{"formula": "wurtzite GaN", "sg": "P6₃mc", "case": "Fe_{Ga}–As_{N} pair, charge 0, spin 5/2, about C3v symmetry, nucleus: Ga with 4 N at 1.94 to 1.97 Å, 4.71 Å from the atom with the most spin", "xc": "PBEsol on HSE06 geometries", "remark": "the isotropic part lacks core polarization", "A_iso(⁶⁹Ga) [MHz]": 9.29, "⁶⁹Ga anisotropic hyperfine parameter b (A∥ = a + 2b) [MHz]": 0.68}
{"formula": "beta-Ga2O3", "sg": "C2/m", "case": "Hf on Ga's site next to Li on Ga's site, charge +1, spin 1, on the Ga site with 4 O at a mean 1.84 Å and the Ga site with 6 O at a mean 2.00 Å, about C1 symmetry, nucleus: Ga with 6 O at 1.92 to 2.09 Å, 2.02 Å from the atom with the most spin", "xc": "HSE", "remark": "the isotropic part lacks core polarization", "A_iso(⁶⁹Ga) [MHz]": -32.0, "⁶⁹Ga anisotropic hyperfine parameter b (A∥ = a + 2b) [MHz]": -0.30}